Computed values

* Ca2LaZn3 in P4/mmm: PET-MAD-S 1.6 (machine-learned potential) E_f -0.27 eV per atom
* ordered In0.75Ga0.25Se0.75S0.25 in Pmc2_1: DFT-LDA (remark: doubtful: it includes the strain energy of another functional's geometry) E_f -0.50 eV per atom
* Sc2ZrCoCu2Al3 in Amm2: GGA-PBEsol E_f -0.49 eV per atom
* Sr6TeSe2I6 in C2/m: MACE-MPA-0+D3(BJ) (machine-learned potential) E_f -2.01 eV per atom
* ordered PdPtNi2Si1.5Ge0.5 in Pm: MACE-MPA-0 (machine-learned potential) E_f -0.58 eV per atom
* CuAlSeTe in Cc: r2SCAN meta-GGA E_f -0.58 eV per atom
* Pb2HgSnTeSe3 in Pm: PET-MAD-S 1.6 (machine-learned potential) E_f -0.43 eV per atom
* Cr23C6 in Fm-3m: HSE06 hybrid DFT (remark: doubtful: it includes the strain energy of another functional's geometry) E_f 0.78 eV per atom; vs experiment: formation enthalpy = -87.2 kcal/mol (298 K)
* ordered Hf1.5Zr0.5TiNi in I4mm: GGA-PBEsol E_f -0.20 eV per atom
* Sc5Bi4Te in I4/m: GGA-PBEsol E_f -0.85 eV per atom
* InLaSe3 in P2_1/m: OFR2 (remark: doubtful: it includes the strain energy of another functional's geometry) E_f -1.33 eV per atom
* BeHg2ZnSeTe3 in Pm: r2SCAN meta-GGA E_f -0.39 eV per atom
* CaLaCuTe3 in P2_1/m: GGA-PBEsol E_f -1.16 eV per atom
* TaPtCuZn in F-43m: AM05 (remark: doubtful: it includes the strain energy of another functional's geometry) E_f -0.30 eV per atom
* La3ScAs4Te4 in Pm: GGA-PBEsol E_f -1.23 eV per atom
* ordered Cd0.8Hg0.2S0.8Se0.2 in R3m: GGA-PBEsol E_f -0.54 eV per atom